First-principles data

## gaseous ZnCl2(PMe3), name: dichloro(trimethylphosphine)zinc
ωB97M-V without VV10//ωB97X-D3(BJ) results
remark: not checked against measurements
mean static electronic polarizability: 17.5 Å³

## 3C-SiC:Ga (F-43m, 0.926% of C sites, [Ga] = 4.5×10²⁰ cm⁻³), neutral dopants in a periodic supercell, undoped r2SCAN lattice parameters, without SOC
TASK on r2SCAN geometries results
remark: not checked against measurements
theoretical mean energy of the majority-spin impurity band in the gap (above the valence band edge): 0.87 eV
theoretical bottom of the majority-spin impurity band in the gap (above the valence band edge): 0.80 eV
theoretical top of the majority-spin impurity band in the gap (above the valence band edge): 0.94 eV
filling of the majority-spin impurity band in the gap: 100 %
share on Ga of the majority-spin impurity band in the gap: 29 %
share on Ga's neighbors of the majority-spin impurity band in the gap: 23 %

## one F atom replacing one O atom in amorphous In-Ga-Zn oxide (In:Ga:Zn atomic ratio 1:1:4), at an O site with original bond lengths of 1.91, 1.95 and 1.96 Å (Zn–O) and 2.18 Å (In–O)
HISS results
remark: a learned potential made the glass; not checked against measurements; one site in one model
reaction energy of filling the O vacancy (negative if favourable) (from ½F2, charge 0 when empty and +1 when filled, Fermi level at the conduction band minimum): -4.59 eV
reaction energy of filling the O vacancy (negative if favourable) (from ½F2, charge +2 when empty and +1 when filled, Fermi level at the conduction band minimum): -5.48 eV

## a-Ga2O3, O atom (neighbours Ga at 1.86 Å (which has 3 O), Ga at 1.89 Å (4 O), Ga at 2.05 Å (5 O); 1.7 Å from the defect) at an O vacancy (charge +1; the missing O was bonded to 3 Ga; nearest metals Ga at 1.7 Å, Ga at 1.7 Å, Ga at 1.8 Å, Ga at 3.7 Å and Ga at 3.7 Å)
DFT-r2SCAN results
remark: not checked against measurements; a learned potential made the glass; this form is never the stable one in HSE06
isotropic ¹⁷O hyperfine coupling: -74.0 MHz
principal ¹⁷O hyperfine value (smallest in size): -58.0 MHz
principal ¹⁷O hyperfine value (middle in size): -59.0 MHz
principal ¹⁷O hyperfine value (largest in size): -104 MHz

## zinc-blende GeSi in F-43m, Ag_i, using elemental reference phases for the atomic chemical potentials
rev-vdW-DF2 with HSE06 band edges results
remark: a lower state may be missing; not checked against measurements
formation energy with Fermi level in mid gap: 2.42 eV
most stable charge with Fermi level in mid gap: 1 e

## IGZO in P2/m, O_i-Hf_In, Ga and Zn ordered in rows, charge 0, spin 1/2, on the In site with 6 O at a mean 2.19 Å, about Cs symmetry, nucleus: In with 6 O at 2.08 to 2.31 Å, 2.08 Å from the atom with the most spin, mean of 2 alike
DFT-HSE06 results
remark: this charge is never the stable one; the isotropic part lacks core polarization
isotropic ¹¹⁵In hyperfine coupling a: -94.0 MHz
axial ¹¹⁵In hyperfine coupling b (A∥ = a + 2b): -1.30 MHz

## amorphous 4:2:3 indium-gallium-zinc oxide, In atom (bonded to 6 O; 3.67 Å from the defect) at an O vacancy holding one H (charge -1; as H on metal; the missing O was bonded to 2 In and 1 Zn; nearest metals In at 1.7 Å, In at 2.1 Å, Zn at 2.1 Å, In at 3.4 Å and In at 3.5 Å)
DFT-r2SCAN results
remark: not checked against measurements; a learned potential made the glass; metals trap two of the electrons, and in HSE06 such forms are almost never as stable as charge +1; without the cell's charged background, about 0.2 eV higher per unit of positive charge; with the core hole its sign may differ
initial-state In 1s binding-energy shift (relative to its element's mean in the defect-free film): 0.05 eV
initial-state In 1s binding-energy shift (relative to the same atom without the defect): -0.01 eV

## gas-phase ion-pair formation e⁻ + Bi(NMe2)2 → Bi(NMe2)⁺ + NMe2⁻ + e⁻
CCSD(T)//ωB97X-D3(BJ) results
remark: not checked against measurements; spin-contaminated
thermochemical threshold energy at 0 K: 7.73 eV